[r²SCAN ΔSCF] cubic cadmium telluride, substitutional Zn on the Cd site, charge 0, atom: Cd with 4 Te at 2.84 to 2.85 Å, 4.6 Å from the defect (remark: such values missed their lab check, which had only other elements): Cd 3d core-level shift relative to the perfect crystal = 0.01 eV, initial-state Cd 3d binding-energy shift with respect to the pristine crystal = 0.00 eV, final-state relaxation contribution to the Cd 3d BE shift from the perfect-lattice value = 0.01 eV